First-principles data

## rock-salt MgO, defect pair of a titanium-for-magnesium substitution and a sodium-for-magnesium substitution, charge 0, spin 1/2, about Cs symmetry, nucleus: Na with 6 O at 2.19 to 2.24 Å, part of the defect, 2.97 Å from the atom with the most spin
PBEsol on HSE06 geometries results
remark: the isotropic part lacks core polarization
a$_{iso}$(²³Na): -0.27 MHz
²³Na dipolar hyperfine coupling T (A∥ = a$_{iso}$ + 2T): 0.79 MHz

## diamond cubic Si [Fd-3m], defect pair of sodium in an interstitial position and substitutional gold, charge -1, spin 1/2, about C1 symmetry, nucleus: Na with 9 Si at 2.52 to 2.78 Å and 1 Au at 2.57 Å, part of the defect, 2.77 Å from the atom with the most spin
DD-PBE0 on HSE06 geometries results
remark: the isotropic part lacks core polarization
a$_{iso}$(²³Na): -1.99 MHz
²³Na dipolar hyperfine coupling T (A∥ = a$_{iso}$ + 2T): 1.37 MHz